Calculated properties

- P-3m1 PdTe2(0001) on P63/mmc MoTe2(0001), fit 2: r2SCAN+rVV10 (remark: this method failed a lab check: work of separation) work of interfacial separation 0.314 J m-2
- orthorhombic AlInN2(110) [wurtzite (10-10)]/rhombohedral RbPrSe2(10-11) junction: r2SCAN+rVV10 work of interfacial separation 0.846 J m-2, minimum interfacial distance 2.54 Å, interfacial dipole 0.940 eV
- Ia-3d Y3Al5O12(110) on Pm-3m BaSnO3(110): r2SCAN+rVV10 work of interfacial separation 2.30 J m-2, minimum interfacial distance 1.76 Å, interfacial dipole -0.922 eV
- tetragonal SnF4(001)/cubic CdTe(100) junction: r2SCAN+rVV10 work of interfacial separation 0.203 J m-2, minimum interfacial distance 2.60 Å, interfacial dipole 1.45 eV
- Pm-3m Rb3AuO(100) on P4/nmm SnO(001): r2SCAN+rVV10 work of interfacial separation 0.587 J m-2, minimum interfacial distance 2.02 Å, interfacial dipole -2.74 eV
- Fm-3m Cu(100) on Fm-3m Pd(100): r2SCAN+rVV10 work of interfacial separation 3.86 J m-2, minimum interfacial distance 2.46 Å, contact potential -0.565 eV
- Fm-3m ScAs(100) on P-6m2 TaN(10-10): r2SCAN+rVV10 work of interfacial separation 0.911 J m-2, minimum interfacial distance 1.95 Å, contact potential -1.13 eV
- cubic Al(110)/orthorhombic YFeO3(001) junction: r2SCAN+rVV10 (remark: this method failed a lab check: work of separation) work of interfacial separation 2.01 J m-2